amorphous SiO<sub>2</sub> bearing 1.4 free OH groups per nm², top Si atom (originally bonded to 4 O) carrying 2 OCH3 (the surface has 2 H on its O atoms), 1.45 nm² cell by r2SCAN+rVV10 (remark: a state may be metastable; another Si also takes a fifth neighbour, which the equation doesn't show; one patch of a glass that a learned potential made; the site is in a strained three-membered ring; the surface is metastable, as it has a lower form) → outward shift of the Si atom -0.15 angstrom
rock-salt MgO, S replacing O, charge +3, spin 1/2, about C1 symmetry, nucleus: S with 1 O at 1.69 Å and 6 Mg at 2.20 to 2.74 Å, part of the defect and with the most spin by HSE06 hybrid DFT (remark: this charge is never the stable one) → Voronoi spin population of the atom 0.382 electrons, integrated s spin density inside the atomic PAW sphere 0.012 electrons, PAW-sphere p spin population of the atom 0.280 electrons, d-orbital spin population in the atom's PAW sphere 0.003 electrons
rutile GeO2 (P42/mnm), Pt on Ge's site, in its lowest form at each charge by HSE06 hybrid DFT (remark: the supercell may bias an open shell's anisotropy; not checked against measurements) → (+1/0) charge transition level above the VBM at -1.5% hydrostatic volume change 0.488 eV, (+1/0) charge transition level above the VBM at +1.5% hydrostatic volume change 0.475 eV, (+1/0) charge transition level above the VBM at -2% biaxial strain in the (001) plane 0.539 eV, thermodynamic transition level ε(+1/0) relative to the valence band maximum, uniaxial stress along [100] giving -1% strain 0.491 eV, thermodynamic transition level ε(+1/0) relative to the valence band maximum, uniaxial stress along [100] giving +1% strain 0.482 eV
SiI2CH3 adsorbed on Si/Ti-terminated Ti5Si3(0001) by rev-vdW-DF2 (remark: this method missed its lab check; the program warned about an electronic state) → formation energy referenced to gas-phase CH<sub>4</sub>, SiH<sub>4</sub>, HI and H<sub>2</sub> -4.21 eV
amorphous In-Ga-Zn oxide (In:Ga:Zn = 2:1:3), O atom (of a hydroxyl; neighbours In at 2.20 Å (which has 5 O), Zn at 2.26 Å (5 O), In at 2.40 Å (6 O); H at 1.005 Å; 1.0 Å from the defect) at interstitial H (charge +1; as a hydroxyl; nearest metals In at 2.5 Å, In at 2.6 Å, Ga at 2.6 Å, Zn at 2.7 Å and In at 2.7 Å) by HSE06 ΔSCF on r2SCAN geometries (remark: a learned potential made the glass; without the cell's charged background, about 0.2 eV higher per unit of positive charge) → O 1s XPS binding energy shift vs. the mean over O atoms in the defect-free film 1.31 eV
elementary step HI_ad → H_ad + I_ad on the Ir(111) surface in the presence of 2.9 coadsorbed CH<sub>2</sub>CHCH<sub>2</sub> per nm², 1.03 nm² cell by harmonic transition-state theory on RPBE//rev-vdW-DF2 (remark: an adsorbed state may be short-lived; no saddle, as the path falls straight to the products) → log10 of the forward rate constant in s⁻¹ at 200 °C 10.4, log10 of the forward rate constant in s⁻¹ at 300 °C 10.8, log10 of the forward rate constant in s⁻¹ at 400 °C 11.2
layered hexagonal Al<sub>0.67</sub>Sc<sub>0.33</sub>N doped with 16.7 cat% Y, held flat, clamped to the wurtzite phase's (0001) plane at -2% biaxial strain, one quasi-random Al24Sc16Y8N48 cell by r2SCAN+rVV10 → average effective coordination number of N 3.5, mean interatomic distance from N to its bonded neighbors 1.960 angstrom
zircon (ZrSiO<sub>4</sub>), H–La defect pair (H<sub>i</sub>–La<sub>Zr</sub>), charge -1, spin 1/2, about C1 symmetry, nucleus: O with 1 Si at 1.61 Å and 2 Zr at 2.20 to 2.22 Å, 2.22 Å from the atom with the most spin by r2SCAN on HSE06 geometries (remark: this charge is never the stable one; in a test radical the isotropic part was over 25% off the all-electron value) → ¹⁷O A<sub>iso</sub> 2.28 MHz, ¹⁷O anisotropic hfi parameter (A∥ − a)/2 -0.95 MHz
aqueous cleavage of the Si-B bond of Si(OH)3-BH3⁻ (a cluster model of boron-doped silicon) by F⁻, 3 further explicit waters, etchant at 1 mol/L, dissociative path by PBE0-D3(BJ)/SMD//B3LYP-D4 (remark: this method missed its lab check; continuum solvation is poor at so high a charge) → Gibbs free energy of the product complex relative to the separated reactants at 25 °C -62.6 kJ/mol
4H-SiC, K replacing C, 4H polytype, hexagonal (h) C site, charge +1, 2 unpaired electrons, no free-carrier scattering, 1e20 defects/cm³ by r2SCAN + T-matrix and Boltzmann transport (remark: this method missed its lab check on dopants that give free carriers; leaves out scattering by the defect's spin or reorientation) → mean phonon-defect scattering rate at 2 THz (mass perturbation only) 0.069 ns⁻¹, mean phonon-defect scattering rate at 3 THz (mass perturbation only) 0.39 ns⁻¹, mean phonon-defect scattering rate at 4 THz (mass perturbation only) 1.4 ns⁻¹, mean phonon-defect scattering rate at 6 THz (mass perturbation only) 12 ns⁻¹, mean phonon-defect scattering rate at 8 THz (mass perturbation only) 65 ns⁻¹, mean phonon-defect scattering rate at 12 THz (mass perturbation only) 28 ns⁻¹
interstitial C defect in the near-interface region of a SiO<sub>2</sub>/4H-SiC(1-100) stack, 1.0 Å into the amorphous SiO2 from interface 2, bonded to 1 C + 3 Si at charge +2, bonded to 1 C + 2 Si at charge -2 by HSE06 hybrid DFT (remark: one site in one model; shallow levels aren't counted; includes a wider rearrangement of the stack; the defect moves or rebonds away from this site; its depth differs with its charge) → favoured charge state with the Fermi energy at the 4H-SiC VBM 2 e, q at E<sub>F</sub> = E<sub>CBM</sub> (4H-SiC) 0.00 e
AlH(CH<sub>3</sub>) on Al-precovered (17.2 nm⁻²), Al-terminated Al<sub>3</sub>Ta(110), 1.4 nm² cell by rev-vdW-DF2 (remark: this method missed its lab check on clean surfaces) → energy of formation from Al(s) and CH<sub>4</sub>(g) 0.27 eV, change in adsorption energy relative to the clean surface (positive = weaker binding) 0.23 eV
otherwise adsorbate-free InN(11-20) surface, reaction NH3(g) + C2H5* → NH2* + C2H6(g) (exchange with a surface group; the molecule's H atom bonds to the surface group's C atom, and the rest of the molecule stays on the surface) at a surface In atom, a neighbouring N bears H, 1.40 nm² cell by r2SCAN+rVV10 → q<sub>Bader</sub> of the reacting C atom at the TS -0.45 e, q<sub>Bader</sub> of the reacting N atom at the TS -1.18 e, q<sub>Bader</sub> of the reacting H atom at the TS 0.36 e
Pb2ZrTiO6 (R3m), interstitial Ag, in the growth that favours it most, with chemical potentials relative to the elements of 0 eV for Ag by r2SCAN with HSE06 band edges (remark: a lower state may be missing; not converged with the cell's size; not checked against measurements) → energy of formation for net charge 0 with the electron chemical potential at the VBM 4.41 eV
amorphous Hf<sub>0.5</sub>Zr<sub>0.5</sub>O<sub>2</sub> film on amorphous SiO<sub>2</sub>, O atom (bonded to 1 H at 0.97 Å and 3 Zr at 2.23 to 2.36 Å; bonded to the added H; 5.4 Å into the amorphous Hf0.5Zr0.5O2 from the interface) at interstitial H (charge +2; spin moment 1 μB; 5.0 Å into the amorphous Hf0.5Zr0.5O2 from the interface) in a stack by HSE06 ΔSCF (remark: atoms' shifts narrowly missed their lab check; one small model of the interface; the mean of any spin-split line) → E<sub>B</sub>(O 1s, with defect) − E<sub>B</sub>(O 1s, same atom without defect) 2.56 eV
reaction H2O* + O* → 2 OH* on Al/Rh-terminated RhAl(110) precovered with 6.9 Al(CH3) per nm², 1.01 nm² cell by harmonic transition-state theory on RPBE//rev-vdW-DF2 (remark: the surface itself rearranges; the layer rearranges into a higher form than its reference, and a lower one may exist; an adsorbed state may be short-lived) → log10 of the site-normalized backward rate constant in s⁻¹ at unit coverages, 300 °C -0.1
rhombohedral Bi2Se3 (R-3m), Co on Bi's site by r2SCAN+rVV10 → nearest-neighbour distance d<sub>NN</sub> of Co (neighbour: Se), charge -1 2.44 angstrom, Co dopant offset from the lattice site at q = -1 0.39 angstrom
a-Ga<sub>2</sub>O<sub>3</sub>, O atom (bonded to 3 Ga; 3.60 Å from the defect) at an O vacancy (charge +2; the missing O was bonded to 3 Ga; nearest metals Ga at 2.1 Å, Ga at 2.1 Å, Ga at 2.2 Å, Ga at 3.1 Å and Ga at 3.1 Å) by r2SCAN meta-GGA (remark: not checked against measurements; a learned potential made the glass; without the cell's charged background, about 0.2 eV higher per unit of positive charge; with the core hole its sign may differ) → O 1s XPS binding energy shift (initial-state approximation) referenced to the mean of all O sites in the defect-free film -0.30 eV, initial-state O 1s core-level shift (CLS) from the same atom's binding energy in the pristine structure 0.11 eV
hydroxylated rutile-SnO<sub>2</sub>(110) carrying 4.7 terminal OH nm⁻² and 4.7 bridging OH nm⁻², reaction O-Ga(NMe2)2* + H2O → O-Ga(NMe2)(OH)* + HNMe2 (co-reactant's ligand exchange; following O-H* + Ga(NMe2)3 → O-Ga(NMe2)2* + HNMe2; the grafted Ga is bonded to one O and one OH of the surface), 1.29 nm² cell by transition-state theory on rev-vdW-DF2//r2SCAN+rVV10 (remark: r2SCAN+rVV10 missed its lab check on barriers; a barrierless path may exist; a structure isn't fully relaxed; charge probably enters the slab's conduction band, so it's sensitive to the k-mesh and method; sensitive to the slab's thickness; the products lie above the transition state; the reference surface relaxed to a lower form; the starting surface has a lower form; the surface rearranged as it relaxed) → log k (base 10, s⁻¹) referenced to the adsorbed state, T = 100 °C 9.1, log k (base 10, s⁻¹) referenced to the adsorbed state, T = 200 °C 9.8, log k (base 10, s⁻¹) referenced to the adsorbed state, T = 300 °C 10.3
a-Si<sub>2</sub>N<sub>2</sub>O slab carrying 1.7 NH<sub>2</sub>, 3.4 OH and 3.4 NH per nm² of surface, etch step (*N)(*O)2Si(OH) + H2O(g) → (*N)(*O)Si(OH)2 + *OH (H2O breaking the Si-O back bond, with a neighbouring group of the surface as the proton's relay), at the Si that starts bonded to O at 1.62, O at 1.63, O at 1.63 and N at 1.71 Å, whose 1.63 Å bond breaks, 1.18 nm² cell by transition-state theory on HSE06-D3(BJ)//r2SCAN+rVV10 (remark: r2SCAN+rVV10 missed its lab check on barriers; a lower path may exist; its edge-sharing tetrahedra may be unusually reactive; one patch of a glass that a learned potential made; one site of one small amorphous model; the surface is metastable, as it has a lower form) → log10(r/s⁻¹) for barrier crossing per vacant site from the gas at 1 Torr and 250 °C -16.9, log10(r/s⁻¹) for barrier crossing per vacant site from the gas at 1 Torr and 600 °C -9.4, decadic logarithm of the barrier-crossing rate constant in s⁻¹ from the adsorbed state at 25 °C -34.1, decadic logarithm of the barrier-crossing rate constant in s⁻¹ from the adsorbed state at 250 °C -13.9, decadic logarithm of the barrier-crossing rate constant in s⁻¹ from the adsorbed state at 600 °C -3.2
θ-Al<sub>2</sub>O<sub>3</sub> (C2/m), Si replacing Al, charge 0, spin 1/2, on the Al site with 4 O at a mean 1.77 Å, about C1 symmetry, nucleus: O with 1 Si at 1.69 Å and 2 Al at 1.88 to 1.92 Å, 1.69 Å from the atom with the most spin by HSE06 hybrid DFT (remark: this charge is never the stable one) → oxygen-17 hyperfine interaction tensor eigenvalue closest to zero -108 MHz, intermediate-magnitude principal value of the ¹⁷O hyperfine tensor -108 MHz, largest-magnitude principal value of the ¹⁷O hyperfine tensor -136 MHz, core-polarization contribution to the ¹⁷O isotropic hyperfine coupling constant 5.35 MHz
wet hydrolysis step breaking the Si–C bond of SiF<sub>3</sub>–C<sub>2</sub>H<sub>5</sub>, a low-k film cluster model with or without prior plasma exposure, 3 further explicit waters, in pure water, an alternative to the lowest path found, associative path by ωB97M-V/C-PCM//B3LYP-D4 (remark: this method missed its lab check) → Gibbs free energy barrier at 25 °C (largest rise from the reactants or any preceding minimum) 155.1 kJ/mol
4-atom Bi cluster on CH<sub>3</sub>-terminated Si(111), with one CH<sub>3</sub> per top-layer Si atom, unreacted with the surface by r2SCAN+rVV10 (remark: this method missed its lab check) → flat-lying to heaped or upright conversion energy -1.52 eV
bare Cu(111) slab, C atom (bonded to 3 H and O; one of 4 alike) of intact adsorbed Ti(OMe)4, coverage 1.14 per nm² by r2SCAN ΔSCF on r2SCAN+rVV10 geometries (remark: its lab check passed, but had no case like this; the hole is probably overscreened in this small cell; a charge-transfer final state, so the main line may lie higher) → C 1s binding energy (referenced to the Fermi level, calibrated to one measured line) 286.91 eV
β-ZrF4(100), reaction Zr* + PEt3(g) → Zr(PEt3)* at a top Zr atom (originally bonded to 6 F), 1.54 nm² cell by r2SCAN+rVV10 (remark: not checked against measurements) → ligand uptake energy (negative = exothermic) -1.90 eV
Co_2 supported on the adsorbate-free In<sub>2</sub>O<sub>3</sub>(111) surface, bixbyite phase, lowest form found, including any reaction with the surface by r2SCAN+rVV10 (remark: it reacts with the surface, and a lower structure may well be missing) → smallest Co-Co separation within the cluster 2.43 angstrom, shortest distance to a surface O atom 1.81 angstrom, net Bader charge of the cluster 1.45 e, cluster net spin magnetic moment from Hirshfeld analysis 3.9 μ_B, adhesion energy relative to the free cluster frozen in its supported geometry (positive = bound) 5.18 eV
diffusion of O in bulk bcc Ta by r2SCAN meta-GGA (remark: this method missed its lab check) → E<sub>m</sub> of interstitial O 1.07 eV
wurtzite ZnO alloyed with Ca at 8.33% of the cation sites, (0001) film at +3% biaxial strain, one quasi-random Zn44Ca4O48 cell, lowest unconstrained path found for polarization reversal in 48 formula units by r2SCAN+rVV10 (remark: not checked against measurements) → ferroelectric switching barrier 40.9 meV per formula unit
ordered Mg<sub>0.125</sub>Zn<sub>0.875</sub>Se (F-43m), Re replacing Zn, an ordered alloy, on the 4b site with 4 Se neighbours at a mean 2.47 Å by r2SCAN with HSE06 band edges (remark: such peaks were too low in GaN) → photoluminescence peak energy for radiative recombination of a conduction-band electron with the defect in charge state +2 1.66 eV
InAlP<sub>2</sub> (P-4m2) with a substitutional Zn concentration of 3.4×10²⁰/cm³ (3.12% of Al lattice sites), ordered alloy, periodic array of neutral dopants, at the undoped r2SCAN lattice, no spin-orbit coupling by LAK on r2SCAN geometries (remark: not checked against measurements) → conduction valley energy at k = 0.21·Z (from Γ) relative to the CBM in the undoped host 0.137 eV, doping-induced change in the separation from the CB minimum of the conduction valley at 0.21 along Γ→Z -0.006 eV, conduction valley energy at R relative to the CB edge, undoped host 0.323 eV, doping-induced change in the energy of the R-point electron valley above the conduction band edge -0.013 eV
non-crystalline In-Ga oxide of metal composition In:Ga = 2:1, O atom (bonded to 1 In and 2 Ga at 1.83 to 2.31 Å), defect-free, quenched sample 4 by LAK on r2SCAN geometries (remark: such values missed their lab check; a learned potential made the glass) → ¹⁷O quadrupole coupling constant (C_Q) 4.84 MHz
vacant O site near the interface of Al-doped HfO<sub>2</sub>/SiO<sub>2</sub> on Si(001), 0.8 Å into the amorphous SiO2 from interface 2, the first interface of SiO2 with HfO2, total charge 0, reaction: Si-Si + H2 → Si-H + H-Si by HISS (remark: one path at one site in one model; an end point may not be fully relaxed; may include a change elsewhere in the stack; more than one step, with one saddle converged; not checked against measurements) → energy barrier from the initial state to the transition state 2.87 eV